[r2SCAN meta-GGA] Tb₃Cu₃Sb₄ [I4̄3d] (remark: 4f moments left out): total magnetic moment per atom = 0.00 Bohr magnetons per atom
[r2SCAN meta-GGA] ZnAl4ON4 [P63mc]: total magnetic moment per atom = 0.00 Bohr magnetons per atom
[r2SCAN meta-GGA] Zn₃InP₃ [P4₂/nmc]: total magnetic moment per atom = 0.00 Bohr magnetons per atom
[r2SCAN meta-GGA] Cu₂Te₂Se [P1̄]: total magnetic moment per atom = 0.00 Bohr magnetons per atom